Formula  Symmetry  Theory  Mean atomic volume [A^3/atom]
In2Ga2SeTe3  Fmm2  SevenNet-l3i5 (machine-learned potential)  31
HfZrSe4  R-3m  GGA-PBEsol  21